According to r²SCAN+rVV10, an N atom (in C8H24N4O3Ta; bonded to 2 C and Ta; accepting an H bond from O; N-C 1.46 Å, N-Ta 1.99 Å) of the adsorbed product of the step O-Ta(NMe2)4* + O3 → O-Ta(NMe2)3(NMeCH2-OOOH)* (earlier: Ta(NMe2)5 binds at O-H and loses NMe2 as HNMe2) on SiO₂(101) (α-cristobalite, single SiOH: 4.9 nm⁻²) (coverage 0.61 × 10¹⁴ cm⁻²) (remark: the product may have lower forms) has a hydrogen-bond length from H to its acceptor (accepted from O) of 1.88 Å and a height above the adsorbate-free surface's top heavy atom of 1.9 Å.
According to DFT-PBEsol, the band of the umbrella of CH3 bonded to C (one mode per cell) at the reacting site after the step O-H* + ZnEt2 → O-ZnEt* + C2H6 on hydroxylated m-HfO₂(-111) with 2.3 terminal and 2.3 bridging OH groups per nm² (1.3 nm² supercell) (remark: not checked against measurements; the product may have lower forms) has an infrared intensity (per cell, field normal to the surface) of 0.5 km/mol.